Task: estimate the MACE-MPA-0 (machine-learned potential) result for a Co(Fe) center in Ru2FeAl (R-3m) (substitution level 1/8).
Answer: ΔE_sub 0.58 eV

Q: What does DFT-r2SCAN give for Pd2Ge (P31m)?
A: The density of states within about 0.4 eV of the Fermi energy is 0.224 states/eV per atom.

Task: estimate the PET-OMat-S+D3(BJ) (machine-learned potential) result for ordered GaAs0.8Sb0.2 (I-4).
Answer: min. optical phonon freq. at Γ (imag. as negative) 77.52 cm-1

Task: estimate the r²SCAN+SOC result for a neutral Si-on-Hf antisite in HfTa2Si2 (P4/mbm) (40-atom cell).
Answer: density of states within about 0.4 eV of the Fermi energy 0.293 states/eV per atom

Q: What does PET-OMat-S (machine-learned potential) give for a (0001)-oriented surface of Ta3Mo4 (R-3m) (13.0 Å thick layer)?
A: The surface formation energy is 3.21 J/m2.

Task: estimate the r²SCAN+SOC result for a Cd(Ca) center (16-fold site) in Ca3PdZn8 (C2/m) (substitution level 1/9) (remark: doubtful: it includes the strain energy of another functional's geometry).
Answer: ΔE_sub 0.48 eV

Q: What does DFT-r2SCAN give for the (100) surface of D023 MgAg3 (I4/mmm) (6.1 Å film)?
A: The surface formation energy is 1.02 J/m2.

Q: What does DFT-PBEsol give for BaMgAu2 (R-3m)?
A: The density of states within about 0.2 eV of the Fermi energy is 0.483 states/eV per atom, the average Fermi velocity is 6.249 10⁵ m/s, the arithmetic mean of the Voigt and Reuss shear moduli is 22.26 GPa, the Young's modulus E in the Hill approximation is 57.88 GPa, the elastic stiffness c11 is 92.31 GPa and the elastic stiffness c12 is 41.68 GPa.

Q: What does DFT (LDA) give for a (100)-oriented surface of UNi2P2 (I4/mmm) (3.7 Å thick layer)?
A: The E_vac − EF is 4.81 eV.

Q: What does DFT (LDA) give for a (100)-oriented surface of NiAl2 (I4/mmm) (10.0 Å thick layer)?
A: The density of states within about 0.2 eV of the Fermi energy is 0.564 states/eV per atom.

Q: What does PBEsol+D3(BJ) give for a neutral Ca(Se) center (next to 3 Ca and 3 La) in Ca3La5Se8 (R-3m) (periodic cell with 32 atoms)?
A: The density of states within about 0.4 eV of the Fermi energy is 0.531 states/eV per atom.

Q: What does DFT-r2SCAN give for a neutral v(O) center (site 2 of 4) in WRuIr2O8 (Cmm2) (periodic cell with 24 atoms)?
A: The density of states within about 0.4 eV of the Fermi energy is 0.418 states/eV per atom.